Simulation summary

## TiV2B (Cmcm)
r2SCAN meta-GGA results
absorption of a small sphere in water (400 to 700 nm): 11 μm²/μm³
absorption of a small sphere in water (700 to 1350 nm): 4.1 μm²/μm³